Calculations on a GaF3(11-20) [R-3c]/MgF2(101) [P42/mnm] heterostructure with r2SCAN+rVV10 with HSE06 band edges yield a barrier height for holes going from GaF3 to MgF2 of -0.884 eV and a barrier height for electrons going from MgF2 to GaF3 of -2.75 eV.
Calculations on a SnO(001) [P4/nmm]/Sr2B2O5(001) [P21/c] heterostructure with r2SCAN+rVV10 with HSE06 band edges yield a barrier height for holes going from SnO to Sr2B2O5 of 2.34 eV and a barrier height for electrons going from Sr2B2O5 to SnO of -3.59 eV.
Calculations on Fm-3m YH2(111) on Fm-3m NiSi2(111) with r2SCAN+rVV10 yield an ideal work of separation of 2.70 J m-2, a shortest distance across the interface of 3.04 Å and a contact potential difference Φ(YH2) − Φ(NiSi2) of -1.83 eV.
With r2SCAN+rVV10, we obtain for NbSb2(001) [C2/m]/BaMoO4(101) [I41/a], fit 2 a shortest distance across the interface of 2.07 Å and an interfacial dipole shift of 1.98 eV.
Calculations on the ZnS0.5625Te0.4375/Hg0.375Mg0.625S interface, strained to GaAs (001) with HSE06+SOC yield a barrier height for electrons going from ZnS0.5625Te0.4375 to Hg0.375Mg0.625S of -1.04 eV, a barrier height for holes going from ZnS0.5625Te0.4375 to Hg0.375Mg0.625S of 1.20 eV, a calculated energy gap of ZnS0.5625Te0.4375 of 2.20 eV and a calculated energy gap of Hg0.375Mg0.625S of 2.36 eV.
With r2SCAN+rVV10, we obtain for YMg(110) [Pm-3m]/ScPdSb(110) [F-43m] a shortest distance across the interface of 2.70 Å and an interfacial dipole shift of -0.273 eV.
Calculations on 1L-Bi2Te3/1L-TiNBr with r2SCAN+rVV10 (remark: unreliable, as it has next to no gap) yield an E_bind of 11.5 meV/Å^2, an interfacial distance of 3.58 Å and a dipole-induced potential step at the interface of -0.0844 eV.
With r2SCAN+rVV10, we obtain for Au(111) [Fm-3m]/MgTe2(100) [Pa-3] (remark: this method failed a lab check: work of separation) an ideal work of separation of 0.906 J m-2.
Calculations on a CaNb2O6(110) [Pbcn]/RuAl2(101) [Fddd] heterostructure with r2SCAN+rVV10 with HSE06 band edges yield a barrier height for holes going from CaNb2O6 to RuAl2 of -4.49 eV and a barrier height for electrons going from RuAl2 to CaNb2O6 of 0.204 eV.
With r2SCAN+rVV10 with HSE06 band edges, we obtain for the 1L-PdS2/Pt3Sn(111) interface (remark: this method failed a lab check: a barrier's change between two contacts, against spectra) a barrier height Φ_Bn of 0.668 eV and a barrier height Φ_Bp of 1.57 eV.
With r2SCAN+rVV10 with HSE06 band edges, we obtain for YMg(110) [Pm-3m] deposited on BN(110) [F-43m] (remark: this method failed a lab check: a barrier's change between two metals on one substrate) a barrier height Φ_Bn of 2.48 eV and a barrier height Φ_Bp of 3.31 eV.
With r2SCAN+rVV10, we obtain for Nb3B2(110) [P4/mbm]/TiGe2(010) [Fddd] an ideal work of separation of 3.61 J m-2, a shortest distance across the interface of 2.60 Å and a contact potential difference Φ(Nb3B2) − Φ(TiGe2) of 0.121 eV.
With r²SCAN, we obtain for orthorhombic Pd2V [Immm] a theoretical density of 10.10 g/cm3, a formation energy ΔE_cp relative to the most competing phases of -49 meV per atom, an atomisation energy per atom of 4.60 eV atom⁻¹ and a D(E_F) of 0.63 per eV per atom.
Calculations on Mo2B(101) [I4/mcm]/GaSb(110) [F-43m] with r2SCAN+rVV10 (remark: this method failed a lab check: work of separation) yield an ideal work of separation of 2.67 J m-2.
With r2SCAN+rVV10, we obtain for Fm-3m Rh(110) on I41/amd HfSiO4(101) (remark: this method failed a lab check: work of separation) an ideal work of separation of 1.87 J m-2.
With r2SCAN+rVV10, we obtain for PbS(100) [Fm-3m]/MgSiAs2(110) [I-42d], fit 3 an ideal work of separation of 0.731 J m-2, a shortest distance across the interface of 2.19 Å and an interfacial dipole shift of -0.708 eV.
With r2SCAN+rVV10, we obtain for LaSe(100) [Fm-3m]/NbN(100) [Fm-3m] an ideal work of separation of 1.24 J m-2, a shortest distance across the interface of 2.53 Å and a contact potential difference Φ(LaSe) − Φ(NbN) of -0.864 eV.
Calculations on BaGe2 [Pnma] with HSE06 yield a minimum vertical separation between the two lowest conduction bands near the CBM (HSE06, up to 5 eV) of 0.00 eV.
Calculations on a BN(0001) [P63/mmc]/CdAs2(100) [I4122] heterostructure with r2SCAN+rVV10 with HSE06 band edges yield a barrier height for holes going from BN to CdAs2 of -3.02 eV and a barrier height for electrons going from CdAs2 to BN of 1.58 eV.
With r2SCAN+rVV10 with HSE06 band edges, we obtain for an InAs(110) [F-43m]/TiPtGe(110) [F-43m] heterostructure, fit 2 a barrier height for holes going from InAs to TiPtGe of -0.275 eV and a barrier height for electrons going from TiPtGe to InAs of -1.49 eV.
Calculations on CaTe(100) [Fm-3m]/BaF2(111) [Fm-3m] with r2SCAN+rVV10 yield an ideal work of separation of 0.482 J m-2, a shortest distance across the interface of 2.16 Å and an interfacial dipole shift of 1.32 eV.
With r2SCAN+rVV10 with HSE06 band edges, we obtain for a CaCd2P2(10-11) [P-3m1]/ZnO(10-10) [P63mc] heterostructure a barrier height for holes going from CaCd2P2 to ZnO of 2.12 eV and a barrier height for electrons going from ZnO to CaCd2P2 of 1.21 eV.
With HSE06, we obtain for BaCdAsF [P4/nmm] (remark: or more) a maximum effective mass of holes over all directions with the HSE06 hybrid functional of 50 m_e.
With r2SCAN+rVV10, we obtain for Cu(100) [Fm-3m]/YSe(100) [Fm-3m], fit 2 an ideal work of separation of 1.68 J m-2, a shortest distance across the interface of 2.64 Å and a contact potential difference Φ(Cu) − Φ(YSe) of 1.86 eV.
Calculations on P6/mmm YSi2(10-10) on Fd-3m CoAl2O4(100) with r2SCAN+rVV10 yield a shortest distance across the interface of 2.18 Å and an interfacial dipole shift of -1.10 eV.
Calculations on MgO(100) [Fm-3m]/Sr2ZnN2(001) [I4/mmm] with r2SCAN+rVV10 yield an ideal work of separation of 0.570 J m-2, a shortest distance across the interface of 2.26 Å and an interfacial dipole shift of 0.904 eV.
Calculations on Sn(100) [I41/amd]/TiSb2(110) [I4/mcm] with r2SCAN+rVV10 yield an ideal work of separation of 1.60 J m-2, a shortest distance across the interface of 2.91 Å and a contact potential difference Φ(Sn) − Φ(TiSb2) of -0.671 eV.
Calculations on Ta4N5(001) [I4/m]/TaN(100) [Fm-3m] with r2SCAN+rVV10 yield an ideal work of separation of 3.65 J m-2, a shortest distance across the interface of 2.12 Å and a contact potential difference Φ(Ta4N5) − Φ(TaN) of -0.309 eV.
Calculations on the Cu(111)/rock salt-type VN(001) interface with r2SCAN+rVV10 yield an ideal work of separation of 1.78 J m-2, a work of adhesion W_ad (at most 2γ_metal) of 1.78 J m-2, a Young contact angle θ_Y of 92.4 deg and a film–substrate separation of 2.22 Å.
Calculations on R3m GeTe(11-20) on I-42d MgGeAs2(001) with r2SCAN+rVV10 yield an ideal work of separation of 0.892 J m-2, a shortest distance across the interface of 2.48 Å and an interfacial dipole shift of 0.00397 eV.
Calculations on CsOCN [Ima2] with r²SCAN yield an E_f of -1.09 eV atom⁻¹.
With r2SCAN+rVV10, we obtain for Pmmn Cu3Al(001) on Fm-3m RbI(100) a shortest distance across the interface of 2.86 Å and an interfacial dipole shift of 1.31 eV.